Q: What does PBEsol + Boltzmann transport with a constant mean free path give for CaSb2 (P21/m) (r2SCAN structure, axes b < a < c) (remark: not checked against measurements; without dispersion, so weakly bound layers or chains may lie too far apart)?
A: The [ρ(B) − ρ(0)]/ρ(0) (orbital, B ⊥ J, mean of three axes, Bλ = 100 T nm) is 2.6 %, the [ρ(B) − ρ(0)]/ρ(0) (orbital, B ⊥ J, mean of three axes, Bλ = 1000 T nm) is 73 %, the longitudinal Lorentz-force magnetoresistance Δρ/ρ$_{0}$ (three-axis mean, B × mean free path = 100 T nm) is 1.2 % and the longitudinal Lorentz-force magnetoresistance Δρ/ρ$_{0}$ (three-axis mean, B × mean free path = 1000 T nm) is 27 %.

Task: estimate the PBEsol + Boltzmann transport with a constant mean free path result for LuAuSi (P-6m2) (r2SCAN structure) (remark: not checked against measurements).
Answer: [ρ(B) − ρ(0)]/ρ(0) (orbital, B ⊥ J, mean of three axes, Bλ = 100 T nm) 1.5 %, [ρ(B) − ρ(0)]/ρ(0) (orbital, B ⊥ J, mean of three axes, Bλ = 1000 T nm) 77 %, longitudinal Lorentz-force magnetoresistance Δρ/ρ$_{0}$ (three-axis mean, B × mean free path = 100 T nm) 0.21 % and longitudinal Lorentz-force magnetoresistance Δρ/ρ$_{0}$ (three-axis mean, B × mean free path = 1000 T nm) 4.3 %

Q: What does HSE06 + Boltzmann transport with a constant mean free path give for Ca2Zn3Sn6 (Cmcm) (r2SCAN structure, axes c < a < b) (remark: not checked against measurements)?
A: The [ρ(B) − ρ(0)]/ρ(0) (orbital, B ⊥ J, mean of three axes, Bλ = 100 T nm) is 10 %, the [ρ(B) − ρ(0)]/ρ(0) (orbital, B ⊥ J, mean of three axes, Bλ = 1000 T nm) is 200 %, the longitudinal Lorentz-force magnetoresistance Δρ/ρ$_{0}$ (three-axis mean, B × mean free path = 100 T nm) is 4.5 % and the longitudinal Lorentz-force magnetoresistance Δρ/ρ$_{0}$ (three-axis mean, B × mean free path = 1000 T nm) is 54 %.

Task: estimate the HSE06 + Boltzmann transport with a constant mean free path result for Hf5Ir3 (P63/mcm) (r2SCAN structure) (remark: not checked against measurements).
Answer: [ρ(B) − ρ(0)]/ρ(0) (orbital, B ⊥ J, mean of three axes, Bλ = 100 T nm) 4.5 %, [ρ(B) − ρ(0)]/ρ(0) (orbital, B ⊥ J, mean of three axes, Bλ = 1000 T nm) 95 %, longitudinal Lorentz-force magnetoresistance Δρ/ρ$_{0}$ (three-axis mean, B × mean free path = 100 T nm) 1.9 % and longitudinal Lorentz-force magnetoresistance Δρ/ρ$_{0}$ (three-axis mean, B × mean free path = 1000 T nm) 22 %

Q: What does LAK + Boltzmann transport with a constant mean free path give for Ca$_{7}$N$_{2}$Tl$_{3}$ (Cmmm) (crystal structure from r2SCAN, cell edges c, a, b in order of increasing length) (remark: not checked against measurements)?
A: The [ρ(B) − ρ(0)]/ρ(0) (orbital, B ⊥ J, mean of three axes, Bλ = 100 T nm) is 3.0 %, the [ρ(B) − ρ(0)]/ρ(0) (orbital, B ⊥ J, mean of three axes, Bλ = 1000 T nm) is 49 %, the longitudinal Lorentz-force magnetoresistance Δρ/ρ$_{0}$ (three-axis mean, B × mean free path = 100 T nm) is 0.66 % and the longitudinal Lorentz-force magnetoresistance Δρ/ρ$_{0}$ (three-axis mean, B × mean free path = 1000 T nm) is 6.8 %.

Task: estimate the HSE06 + Boltzmann transport with a constant mean free path result for A15 GaMo$_{3}$ (crystal structure from r2SCAN) (remark: not checked against measurements).
Answer: [ρ(B) − ρ(0)]/ρ(0) (orbital, B ⊥ J, mean of three axes, Bλ = 100 T nm) 1.5 %, [ρ(B) − ρ(0)]/ρ(0) (orbital, B ⊥ J, mean of three axes, Bλ = 1000 T nm) 31 %, longitudinal Lorentz-force magnetoresistance Δρ/ρ$_{0}$ (three-axis mean, B × mean free path = 100 T nm) 0.22 % and longitudinal Lorentz-force magnetoresistance Δρ/ρ$_{0}$ (three-axis mean, B × mean free path = 1000 T nm) 2.7 %

Task: estimate the LAK + Boltzmann transport with a constant mean free path result for AgGeSc (P$\bar{6}$2m) (crystal structure from r2SCAN) (remark: not checked against measurements).
Answer: [ρ(B) − ρ(0)]/ρ(0) (orbital, B ⊥ J, mean of three axes, Bλ = 100 T nm) 3.0 %, [ρ(B) − ρ(0)]/ρ(0) (orbital, B ⊥ J, mean of three axes, Bλ = 1000 T nm) 120 %, longitudinal Lorentz-force magnetoresistance Δρ/ρ$_{0}$ (three-axis mean, B × mean free path = 100 T nm) 1.0 % and longitudinal Lorentz-force magnetoresistance Δρ/ρ$_{0}$ (three-axis mean, B × mean free path = 1000 T nm) 22 %

Task: estimate the r2SCAN + Boltzmann transport with a constant mean free path result for tetratin triphosphide (Sn$_{4}$P$_{3}$) (R$\bar{3}$m) (crystal structure from r2SCAN) (remark: not checked against measurements).
Answer: [ρ(B) − ρ(0)]/ρ(0) (orbital, B ⊥ J, mean of three axes, Bλ = 100 T nm) 4.5 %, [ρ(B) − ρ(0)]/ρ(0) (orbital, B ⊥ J, mean of three axes, Bλ = 1000 T nm) 87 %, longitudinal Lorentz-force magnetoresistance Δρ/ρ$_{0}$ (three-axis mean, B × mean free path = 100 T nm) 2.2 % and longitudinal Lorentz-force magnetoresistance Δρ/ρ$_{0}$ (three-axis mean, B × mean free path = 1000 T nm) 42 %

Task: estimate the LAK + Boltzmann transport with a constant mean free path result for PdTa (P4/nmm) (crystal structure from r2SCAN) (remark: not checked against measurements).
Answer: [ρ(B) − ρ(0)]/ρ(0) (orbital, B ⊥ J, mean of three axes, Bλ = 100 T nm) 0.61 %, [ρ(B) − ρ(0)]/ρ(0) (orbital, B ⊥ J, mean of three axes, Bλ = 1000 T nm) 23 %, longitudinal Lorentz-force magnetoresistance Δρ/ρ$_{0}$ (three-axis mean, B × mean free path = 100 T nm) 0.20 % and longitudinal Lorentz-force magnetoresistance Δρ/ρ$_{0}$ (three-axis mean, B × mean free path = 1000 T nm) 8.5 %

Task: estimate the LAK + Boltzmann transport with a constant mean free path result for LaRhZn (Pnma) (r²SCAN geometry, b < a < c setting) (remark: not checked against measurements).
Answer: [ρ(B) − ρ(0)]/ρ(0) (orbital, B ⊥ J, mean of three axes, Bλ = 100 T nm) 2.9 %, [ρ(B) − ρ(0)]/ρ(0) (orbital, B ⊥ J, mean of three axes, Bλ = 1000 T nm) 57 %, longitudinal Lorentz-force magnetoresistance Δρ/ρ$_{0}$ (three-axis mean, B × mean free path = 100 T nm) 1.3 % and longitudinal Lorentz-force magnetoresistance Δρ/ρ$_{0}$ (three-axis mean, B × mean free path = 1000 T nm) 26 %

Task: estimate the LAK + Boltzmann transport with a constant mean free path result for titanium tin carbide MAX phase (crystal structure from r2SCAN) (remark: not checked against measurements).
Answer: [ρ(B) − ρ(0)]/ρ(0) (orbital, B ⊥ J, mean of three axes, Bλ = 100 T nm) 0.53 %, [ρ(B) − ρ(0)]/ρ(0) (orbital, B ⊥ J, mean of three axes, Bλ = 1000 T nm) 22 %, longitudinal Lorentz-force magnetoresistance Δρ/ρ$_{0}$ (three-axis mean, B × mean free path = 100 T nm) 0.24 % and longitudinal Lorentz-force magnetoresistance Δρ/ρ$_{0}$ (three-axis mean, B × mean free path = 1000 T nm) 6.4 %

Q: What does r2SCAN + SOC + Boltzmann transport with a constant mean free path give for ZrAl3-type Pd3Tl (I4/mmm) (r2SCAN structure) (remark: not checked against measurements)?
A: The [ρ(B) − ρ(0)]/ρ(0) (orbital, B ⊥ J, mean of three axes, Bλ = 100 T nm) is 3.1 %, the [ρ(B) − ρ(0)]/ρ(0) (orbital, B ⊥ J, mean of three axes, Bλ = 1000 T nm) is 97 %, the longitudinal Lorentz-force magnetoresistance Δρ/ρ$_{0}$ (three-axis mean, B × mean free path = 100 T nm) is 2.2 % and the longitudinal Lorentz-force magnetoresistance Δρ/ρ$_{0}$ (three-axis mean, B × mean free path = 1000 T nm) is 65 %.

Task: estimate the HSE06 + Boltzmann transport with a constant mean free path result for ψ-Au$_{3}$In$_{2}$ (crystal structure from r2SCAN) (remark: not checked against measurements; the lattice has imaginary phonons at 295 K in one or more functionals).
Answer: [ρ(B) − ρ(0)]/ρ(0) (orbital, B ⊥ J, mean of three axes, Bλ = 100 T nm) 1.7 %, [ρ(B) − ρ(0)]/ρ(0) (orbital, B ⊥ J, mean of three axes, Bλ = 1000 T nm) 47 %, longitudinal Lorentz-force magnetoresistance Δρ/ρ$_{0}$ (three-axis mean, B × mean free path = 100 T nm) 0.92 % and longitudinal Lorentz-force magnetoresistance Δρ/ρ$_{0}$ (three-axis mean, B × mean free path = 1000 T nm) 20 %

Task: estimate the r2SCAN + SOC + Boltzmann transport with a constant mean free path result for Ge$_{2}$Re (C2/m) (r2SCAN-relaxed structure, b < c < a) (remark: not checked against measurements).
Answer: [ρ(B) − ρ(0)]/ρ(0) (orbital, B ⊥ J, mean of three axes, Bλ = 100 T nm) 1.6 %, [ρ(B) − ρ(0)]/ρ(0) (orbital, B ⊥ J, mean of three axes, Bλ = 1000 T nm) 65 %, longitudinal Lorentz-force magnetoresistance Δρ/ρ$_{0}$ (three-axis mean, B × mean free path = 100 T nm) 0.47 % and longitudinal Lorentz-force magnetoresistance Δρ/ρ$_{0}$ (three-axis mean, B × mean free path = 1000 T nm) 11 %

Task: estimate the LAK + Boltzmann transport with a constant mean free path result for β-AlB$_{4}$Lu (crystal structure from r2SCAN, cell edges c, a, b in order of increasing length) (remark: not checked against measurements).
Answer: [ρ(B) − ρ(0)]/ρ(0) (orbital, B ⊥ J, mean of three axes, Bλ = 100 T nm) 3.5 %, [ρ(B) − ρ(0)]/ρ(0) (orbital, B ⊥ J, mean of three axes, Bλ = 1000 T nm) 63 %, longitudinal Lorentz-force magnetoresistance Δρ/ρ$_{0}$ (three-axis mean, B × mean free path = 100 T nm) 1.9 % and longitudinal Lorentz-force magnetoresistance Δρ/ρ$_{0}$ (three-axis mean, B × mean free path = 1000 T nm) 25 %

Task: estimate the PBEsol + Boltzmann transport with a constant mean free path result for Pt$_{2}$Si$_{2}$Y (P4/nmm) (crystal structure from r2SCAN) (remark: not checked against measurements).
Answer: [ρ(B) − ρ(0)]/ρ(0) (orbital, B ⊥ J, mean of three axes, Bλ = 100 T nm) 2.6 %, [ρ(B) − ρ(0)]/ρ(0) (orbital, B ⊥ J, mean of three axes, Bλ = 1000 T nm) 56 %, longitudinal Lorentz-force magnetoresistance Δρ/ρ$_{0}$ (three-axis mean, B × mean free path = 100 T nm) 1.0 % and longitudinal Lorentz-force magnetoresistance Δρ/ρ$_{0}$ (three-axis mean, B × mean free path = 1000 T nm) 15 %